Simulation summary

compound  case  functional  remark  result
decomposition of surface-bound CH3CH2O to surface-bound CH3CHO and hydrogen adatom on Pt(111)  -  r²SCAN+rVV10//rev-vdW-DF2  not checked against measurements  reaction energy relative to isolated adsorbed species, without coadsorbate interactions -0.46 eV
the reaction CH4* → CH3* + H* on Si-terminated NbSi2(10-12) precovered with 3.9 Cl per nm²  1.53 nm² cell  rev-vdW-DF2  not checked against measurements  reaction energy relative to isolated adsorbed species, without coadsorbate interactions -0.12 eV
H-free a-SiO_xC_y with 9 at.% C (cell composition Si42C10O64)  reaction Si-C + HCl → Si-Cl + H-C of one molecule with one Si-C bond, average of 3 typical bonds  rev-vdW-DF2 on r²SCAN+rVV10 geometries  the same calculation in r2SCAN+rVV10 missed its lab check on reaction energies; the glass is a bond-switching model  reaction energy relative to the gas-phase molecule and the pristine glass (negative = exothermic) 1.64 eV
elementary step Ta(CH3OH)(CH3O)3(NH)(ad) → Ta(CH3O)3(NH)(ad) + CH3OH(ad) on ε-TaN(10-11) terminated by N atoms  -  rev-vdW-DF2  this method puts whole depositions too far uphill  reaction energy relative to isolated adsorbed species, without coadsorbate interactions -0.96 eV
decomposition of surface-bound CF2C(O)O to surface-bound CFC(O)O and fluorine adatom on Ir(100)  -  r²SCAN+rVV10//rev-vdW-DF2  not checked against measurements  reaction energy relative to isolated adsorbed species, without coadsorbate interactions -0.64 eV
H-precovered AlN(0001)  reaction InCH3(g) + H* → InH(CH3)* (insertion in a surface bond) at a surface Al atom, 75% H coverage of the top-layer atoms, lateral cell area 1.00 nm²  HSE06-D3(BJ)//r²SCAN+rVV10  not checked against measurements; other bonds change too  ΔE_rxn from the separated reactants to the product -2.85 eV
organosilica glass (SiCOH) with equimolar CH3 and Si (model composition Si22C22O33H66)  reaction Si-O + CH3OH → Si-OCH3 + H-O of one molecule with one Si-O bond, attack on Si bonded to 3 O and 1 C, cleaving one 1.63 Å bond to O that bridges 2 Si at 132°, site chosen for low TS energy  PBE0-D3(BJ) on r²SCAN+rVV10 geometries  the same calculation in r2SCAN+rVV10 missed its lab check on reaction energies; the glass is a bond-switching model  reaction energy relative to the gas-phase molecule and the pristine glass (negative = exothermic) 0.10 eV
surface reaction Ni(CH3)Cl(ads) + H(ads) → NiCl(ads) + CH4(ads) on Ni(111)  -  rev-vdW-DF2  this method puts whole depositions too far uphill  reaction energy relative to isolated adsorbed species, without coadsorbate interactions 0.28 eV
Si(111):H (1 H per top Si)  etch step (*Si)3SiCl + HF(g) → (*Si)2SiClF + *SiH (HF breaking the Si-Si back bond), cell area 1.15 nm²  r²SCAN+rVV10  not checked against measurements; other bonds change too  reaction energy ΔEr (product relative to isolated reactants) -0.27 eV
reaction AlH(CH3)2* → Al(CH3)2* + H* on Al-terminated RuAl(100) precovered with 2.5 Me-amd per nm²  1.61 nm² cell, Me-amd: N,N'-dimethylacetamidinate  RPBE//rev-vdW-DF2  this method puts whole depositions too far uphill  reaction energy relative to isolated adsorbed species, without coadsorbate interactions 0.67 eV
the reaction Al(acac)(CH3)2* → Al(CH3)2* + acac* on Mo(111)  acac: acetylacetonate  r²SCAN+rVV10//rev-vdW-DF2  this method puts whole depositions too far uphill  reaction energy relative to isolated adsorbed species, without coadsorbate interactions -0.07 eV
hydroxylated α-Al2O3(0001) surface bearing 15.3 bridging OH per nm²  reaction O-H* + O-B(OH)2* → (O)2B(OH)* + H2O (condensation; following O-H* + BCl3 → O-BCl2* + HCl and then O-BCl2* + H2O → O-BCl(OH)* + HCl and then O-BCl(OH)* + H2O → O-B(OH)2* + HCl; the grafted B is bonded to one O of the surface), cell area 1.37 nm²  r²SCAN+rVV10  not checked against measurements  reaction energy to the separated products 1.22 eV; ΔE_rxn,sep at the best site found 1.15 eV; ΔEr to the adsorbed state, before desorption 1.35 eV
CH3OH(a) → CH3O(a) + H(a) on Ru(0001) precovered with 1.3 hexafluoroacetylacetonato ligands/nm²  1.59 nm² cell, hfac: hexafluoroacetylacetonate  optB88-vdW//rev-vdW-DF2  not checked against measurements  reaction energy relative to isolated adsorbed species, without coadsorbate interactions -0.41 eV
the reaction CN* → C* + N* on Ru/Si-terminated CsCl-type RuSi(110) precovered with 14.4 Si per nm²  0.97 nm² cell  RPBE//rev-vdW-DF2  not checked against measurements; the surface itself rearranges; an adsorbed state may be short-lived  reaction energy relative to isolated adsorbed species, without coadsorbate interactions -0.69 eV
clean strained-Si (001) surface (2×1, +3.0% in-plane strain)  reaction Sb (adatom) + Si (top layer) → Sb (top layer) + Si (adatom) (an adatom's exchange into the top layer), 2.51 nm² supercell  RPBE//r²SCAN+rVV10  not checked against measurements; a bare dimer is flat rather than buckled in some state; a structure isn't fully relaxed; its electronic state is in doubt; on this stretched face a flat dimer may be lower  reaction energy 0.42 eV
elementary step Si(CH3)3* → Si(CH3)2* + CH3* over Al/Cu-terminated CuAl2(101) (θ phase)  -  rev-vdW-DF2  not checked against measurements  reaction energy relative to isolated adsorbed species, without coadsorbate interactions 0.27 eV
Ge(100)-(2×1), with one Br on each dimer atom  etch step (*Ge)2(*GeBr)GeBr + Br(g) → Ge-Br-Ge, with the radical bridging the two atoms whose bond has parted (Br• breaking the Ge-Ge dimer bond), 1.28 nm² cell  rev-vdW-DF2//r²SCAN+rVV10  not checked against measurements; without the halogen atom's spin-orbit coupling  ΔE from the separated reactants to the product -0.94 eV
CH2CHCHC* → CHCHCHC* + H* on the Ni/Si-terminated NiSi(010) surface (lattice parameters b < a < c)  -  rev-vdW-DF2  not checked against measurements; the surface itself rearranges  reaction energy relative to isolated adsorbed species, without coadsorbate interactions -0.08 eV
bare monoclinic WO3(001)  reaction N2H4 → NHNH2* + H* (dissociative adsorption), 1.08 nm² supercell  RPBE//r²SCAN+rVV10  not checked against measurements; a structure isn't fully relaxed; charge probably enters the slab's conduction band, so it's sensitive to the k-mesh and method; its electronic state is in doubt  reaction energy relative to the separated reactants, product at the best site found 0.29 eV
α-AlF3(01-12) (CN = 5 site)  ligand transfer F* + TiCl4 → Cl* + TiFCl3, which hands Cl to a top Al atom (originally bonded to 5 F; already with 2 Cl in place of as many F), 1.92 nm² supercell  rev-vdW-DF2//r²SCAN+rVV10  not checked against measurements; other bonds change too; the ligand ends on another atom  reaction energy ΔE = E(separated products) − E(separated reactants) 0.03 eV
a-GeO2  reaction Ge-O + HCl → Ge-Cl + H-O of one molecule with one Ge-O bond, one representative site, d(Ge–O) = 1.74 Å, ∠Ge–O–Ge = 127°, attacked Ge bound to 4 O, leaving O to 2 Ge  PBE0-D3(BJ) on r²SCAN+rVV10 geometries  the same calculation in r2SCAN+rVV10 missed its lab check on reaction energies; a learned potential made the glass; the attacked bond doesn't fully break  reaction energy relative to the gas-phase molecule and the pristine glass (negative = exothermic) 0.39 eV
elementary step CC(O)CHC(CF2)O* → CC(O)CHC(CF)O* + F* on the Al/Cu-terminated η2-CuAl(001) surface, with cell axes ordered b < c < a  -  r²SCAN+rVV10//rev-vdW-DF2  not checked against measurements; the surface itself rearranges  reaction energy relative to isolated adsorbed species, without coadsorbate interactions -1.69 eV
step in which adsorbed cyclo[CH(SiCl3)CHCHCHCH] gives up Cl to the Si-terminated ZrSi2(021) surface (axes c < a < b), leaving cyclo[CH(SiCl2)CHCHCHCH]*  -  r²SCAN+rVV10//rev-vdW-DF2  not checked against measurements  reaction energy relative to isolated adsorbed species, without coadsorbate interactions -0.76 eV
surface reaction HF(a) → F(a) + H(a) over Al-terminated Al3Ta(110) precovered by F at 17.2 per nm²  supercell area of 1.4 nm²  rev-vdW-DF2  not checked against measurements; the surface itself rearranges; the layer rearranges into a lower form than its reference; the layer has a lower arrangement that the search missed; may include a further rebuilding of the surface; the layer is metastable  reaction energy relative to isolated adsorbed species, without coadsorbate interactions -1.01 eV
reaction Al(CH2CHCH2)(N(CH3)2)2* → Al(CH2CHCH2)(N(CH3)2)* + N(CH3)2* on Al-terminated Ni2Al3(10-11)  -  r²SCAN+rVV10//rev-vdW-DF2  this method puts whole depositions too far uphill  reaction energy relative to isolated adsorbed species, without coadsorbate interactions -0.61 eV
clean Ge(001)-(2×1) apart from the reaction site  reaction SiH2Cl* → SiHCl* + H* (decomposition of an adsorbed fragment; the group's H moves to a surface Ge atom that is two bonds from its site, and its Si atom bonds to a surface Ge atom that is two bonds from its site) at the two atoms of one dimer (Ge-SiH2Cl and Sn-Cl), 2.56 nm² supercell  rev-vdW-DF2//r²SCAN+rVV10  not checked against measurements; a state with two lone dangling bonds may have a lower, spin-polarized form; the reference surface relaxed to a lower form  reaction energy 0.58 eV
otherwise clean AlAs(110) surface  reaction In(CH3)2* → InCH3* + CH3* (decomposition of an adsorbed fragment; the group's CH3 moves to a surface Al atom that is three or more bonds from its site, and its In atom bonds to a surface As atom that is two bonds from its site) at two bonded surface atoms (Al-CH3 and As-In(CH3)2), 1.36 nm² supercell  RPBE//r²SCAN+rVV10  not checked against measurements  reaction energy 0.08 eV; ΔEr to the product at the lowest-energy site found -0.37 eV
amorphous SiO2 (low density)  reaction Si-O + H2 → Si-H + H-O of one molecule with one Si-O bond, average of 3 typical bonds  r²SCAN+rVV10  this method missed its lab check on reaction energies; the glass is a bond-switching model; at some sites the attacked bond doesn't fully break  reaction energy relative to the gas-phase molecule and the pristine glass (negative = exothermic) 1.69 eV
the reaction TiCl4* + Si* → TiCl3* + SiCl* on Si/Ti-terminated Ti5Si3(0001)  -  RPBE//rev-vdW-DF2  this method puts whole depositions too far uphill; the program warned about an electronic state  reaction energy relative to isolated adsorbed species, without coadsorbate interactions -0.70 eV
amorphous SiOₓ with x = 1.75 (modelled as Si40O70)  reaction Si-Si + HBr → Si-Br + H-Si of one molecule with one Si-Si bond, mean over 3 typical bonds  r²SCAN on r²SCAN+rVV10 geometries  the same calculation in r2SCAN+rVV10 missed its lab check on reaction energies; the glass is a bond-switching model; many such bonds gave no path  reaction energy relative to the gas-phase molecule and the pristine glass (negative = exothermic) 1.47 eV
a-Ta3N5  reaction Ta-N + HBr → Ta-Br + H-N of one molecule with one Ta-N bond, for cleavage of one 2.06 Å bond selected for a low transition-state energy, where the attacked Ta has 6 N neighbors and the departing N has 3 Ta neighbors, with angles of 103° and 119° to the bond at that N  r²SCAN on r²SCAN+rVV10 geometries  the same calculation in r2SCAN+rVV10 missed its lab check on reaction energies; a learned potential made the glass; other bonds change too; the search is unsure in glasses with a metal; the molecule falls apart with no barrier; the attacked bond doesn't fully break  reaction energy relative to the gas-phase molecule and the pristine glass (negative = exothermic) 0.39 eV
reaction Rh(C2H4)2(acac)* + O* → Rh(CH3C(O)CHC(CH2)O)(C2H4)2* + OH* on Rh(100)  acac: acetylacetonate  r²SCAN+rVV10//rev-vdW-DF2  this method puts whole depositions too far uphill  reaction energy relative to isolated adsorbed species, without coadsorbate interactions -0.57 eV